First-principles data

With r2SCAN with semicore states, we obtain for an O atom (bonded to 1 In, 1 Ga and 1 Zn at 1.79 to 2.08 Å) in amorphous indium gallium zinc oxide with an atomic ratio of In:Ga:Zn = 2:2:1 (defect-free, quenched sample 1) (remark: such values missed their lab check; a learned potential made the glass) a ¹⁷O quadrupolar coupling constant C_Q of 5.23 MHz.
With r2SCAN meta-GGA, we obtain for an O atom (bonded to 2 In and 1 Ga; 3.52 Å from the defect) at interstitial H (charge -1; as a hydroxyl; nearest metals In at 2.4 Å, In at 2.7 Å, In at 2.7 Å, In at 2.8 Å and In at 3.0 Å) in amorphous oxide of In and Ga in the atomic ratio 1:2 (remark: such values missed their lab check; a learned potential made the glass; it may ionize in a larger cell; metals trap two of the electrons, and in HSE06 such forms are almost never as stable as charge +1; includes a lasting rearrangement of the glass) a ¹⁷O quadrupolar coupling constant C_Q of 4.92 MHz and a η (EFG) of 0.70.